NaAg3ZrSe4 (P-43m) / PET-OMAD-S (machine-learned potential) / incompressibility: 34 GPa
Mg2LaTaO6 (R-3) / r2SCAN / lowest optical-branch frequency at the BZ center (negative for an imaginary mode): 69.02 1/cm / ε_∞ (isotropic average): 3.981 / polarization-averaged long-wavelength refractive index: 1.995 / extraordinary minus ordinary refractive index: 0.045
TaPt (P4/mmm) / EAM (force field) (remark: doubtful: it relaxed to a cell whose proportions differ from the given one's by over 8%) / stiffness matrix element C11: 350.9 GPa / stiffness matrix element C12: 91.99 GPa / stiffness matrix element C13: 151.4 GPa / stiffness matrix element C33: 243.7 GPa / stiffness matrix element C44: 40.60 GPa
PbHg3S4 (I-42m) / r2SCAN / conduction-band effective mass: 0.82 m_e
Sn5SSe2Te2 (R-3m) / PET-OMat-S (machine-learned potential) / lowest optical-branch frequency at the BZ center (negative for an imaginary mode): -47.25 1/cm
Al4P3As (Amm2) / r2SCAN / conduction-band effective mass: 0.31 m_e
Na2InGaSe4 (I-4), at 0.5 GPa / PBEsol (remark: without LO-TO splitting) / maximum zone-center phonon frequency (no LO-TO splitting): 253 1/cm
CsKAuAs (P2_1/m), at a pressure of 2 GPa / HSE06 / calculated energy band gap: 1.42 eV